DFT results

Crystal & Space group & Case & Method & Remark & Result \\
\hline
monoclinic ordered YAgTe$_{0.5}$Se$_{1.5}$ & Cm & CB electrons & HSE06 + SOC & - & Seebeck coefficient at 600 K (doping 1e+18 per cm³) -524 μV/K; Seebeck coefficient at 600 K (doping 1e+19 per cm³) -329 μV/K; Seebeck coefficient at 600 K (doping 1e+20 per cm³) -158 μV/K; Seebeck coefficient at 600 K (doping 1e+21 per cm³) -79 μV/K \\
monoclinic Ag$_2$CdSiSe$_2$S$_2$ & C2 & CB electrons & HSE06 + SOC & - & Seebeck coefficient at 600 K (doping 1e+18 per cm³) -371 μV/K; Seebeck coefficient at 600 K (doping 1e+19 per cm³) -185 μV/K; Seebeck coefficient at 600 K (doping 1e+20 per cm³) -59 μV/K \\
orthorhombic LiSr$_2$NH$_2$ & Pnma & free holes & r2SCAN + SOC & The holes are so heavy that they may hop rather than move in bands, which the calculation assumes & Seebeck coefficient at 600 K (doping 1e+18 per cm³) 865 μV/K; Seebeck coefficient at 600 K (doping 1e+19 per cm³) 666 μV/K; Seebeck coefficient at 600 K (doping 1e+20 per cm³) 468 μV/K; Seebeck coefficient at 600 K (doping 1e+21 per cm³) 267 μV/K \\
orthorhombic ScSbO$_4$ & Cmmm & free holes & r2SCAN + SOC & - & Seebeck coefficient at 600 K (doping 1e+18 per cm³) 658 μV/K; Seebeck coefficient at 600 K (doping 1e+19 per cm³) 460 μV/K; Seebeck coefficient at 600 K (doping 1e+20 per cm³) 266 μV/K; Seebeck coefficient at 600 K (doping 1e+21 per cm³) 105 μV/K \\
triclinic ordered Hf$_{0.25}$Zr$_{0.75}$O$_2$ & P1 & CB electrons & r2SCAN + SOC & - & Seebeck coefficient at 600 K (doping 1e+18 per cm³) -800 μV/K; Seebeck coefficient at 600 K (doping 1e+19 per cm³) -601 μV/K; Seebeck coefficient at 600 K (doping 1e+20 per cm³) -404 μV/K; Seebeck coefficient at 600 K (doping 1e+21 per cm³) -214 μV/K \\
ZnAlBS4 & I-4 & holes & r2SCAN + SOC & - & Seebeck coefficient at 600 K (doping 1e+18 per cm³) 778 μV/K; Seebeck coefficient at 600 K (doping 1e+19 per cm³) 580 μV/K; Seebeck coefficient at 600 K (doping 1e+20 per cm³) 383 μV/K; Seebeck coefficient at 600 K (doping 1e+21 per cm³) 196 μV/K \\
Ca2(PO4)Cl & Pbcm & electrons & HSE06 + SOC & - & Seebeck coefficient at 600 K (doping 1e+18 per cm³) -496 μV/K; Seebeck coefficient at 600 K (doping 1e+19 per cm³) -300 μV/K; Seebeck coefficient at 600 K (doping 1e+20 per cm³) -127 μV/K \\
SrCF & C2/m & electrons & HSE06 + SOC & - & Seebeck coefficient at 600 K (doping 1e+18 per cm³) -654 μV/K; Seebeck coefficient at 600 K (doping 1e+19 per cm³) -457 μV/K; Seebeck coefficient at 600 K (doping 1e+20 per cm³) -264 μV/K; Seebeck coefficient at 600 K (doping 1e+21 per cm³) -106 μV/K \\
In2Te2S & Imm2 & holes & r2SCAN + SOC & - & Seebeck coefficient at 600 K (doping 1e+18 per cm³) 587 μV/K; Seebeck coefficient at 600 K (doping 1e+19 per cm³) 394 μV/K; Seebeck coefficient at 600 K (doping 1e+20 per cm³) 227 μV/K; Seebeck coefficient at 600 K (doping 1e+21 per cm³) 115 μV/K \\
orthorhombic lithium antimonate & Pnna & CB electrons & HSE06 + SOC & - & Seebeck coefficient at 600 K (doping 1e+18 per cm³) -476 μV/K; Seebeck coefficient at 600 K (doping 1e+19 per cm³) -281 μV/K; Seebeck coefficient at 600 K (doping 1e+20 per cm³) -112 μV/K \\
γ-tantalum oxynitride & - & free holes & HSE06 + SOC & - & Seebeck coefficient at 600 K (doping 1e+18 per cm³) 773 μV/K; Seebeck coefficient at 600 K (doping 1e+19 per cm³) 575 μV/K; Seebeck coefficient at 600 K (doping 1e+20 per cm³) 376 μV/K; Seebeck coefficient at 600 K (doping 1e+21 per cm³) 178 μV/K \\
rhombohedral cesium iodate & R3m & CB electrons & HSE06 + SOC & - & Seebeck coefficient at 600 K (doping 1e+18 per cm³) -531 μV/K; Seebeck coefficient at 600 K (doping 1e+19 per cm³) -334 μV/K; Seebeck coefficient at 600 K (doping 1e+20 per cm³) -153 μV/K; Seebeck coefficient at 600 K (doping 1e+21 per cm³) -63 μV/K \\
BaTe & Pm-3m & electrons & HSE06 + SOC & - & Seebeck coefficient at 600 K (doping 1e+18 per cm³) -543 μV/K; Seebeck coefficient at 600 K (doping 1e+19 per cm³) -346 μV/K; Seebeck coefficient at 600 K (doping 1e+20 per cm³) -167 μV/K; Seebeck coefficient at 600 K (doping 1e+21 per cm³) -69 μV/K \\
tetragonal AgMg$_2$AlS$_4$ & I$\bar{4}$2m & free holes & r2SCAN + SOC & - & Seebeck coefficient at 600 K (doping 1e+18 per cm³) 781 μV/K; Seebeck coefficient at 600 K (doping 1e+19 per cm³) 582 μV/K; Seebeck coefficient at 600 K (doping 1e+20 per cm³) 384 μV/K; Seebeck coefficient at 600 K (doping 1e+21 per cm³) 190 μV/K \\
triclinic Sc$_2$SiO$_4$(CO$_3$) & P$\bar{1}$ & CB electrons & HSE06 + SOC & - & Seebeck coefficient at 600 K (doping 1e+18 per cm³) -766 μV/K; Seebeck coefficient at 600 K (doping 1e+19 per cm³) -568 μV/K; Seebeck coefficient at 600 K (doping 1e+20 per cm³) -370 μV/K; Seebeck coefficient at 600 K (doping 1e+21 per cm³) -169 μV/K \\
SbSeS5 & P1 & holes & HSE06 + SOC & - & Seebeck coefficient at 600 K (doping 1e+18 per cm³) 730 μV/K; Seebeck coefficient at 600 K (doping 1e+19 per cm³) 531 μV/K; Seebeck coefficient at 600 K (doping 1e+20 per cm³) 332 μV/K; Seebeck coefficient at 600 K (doping 1e+21 per cm³) 131 μV/K \\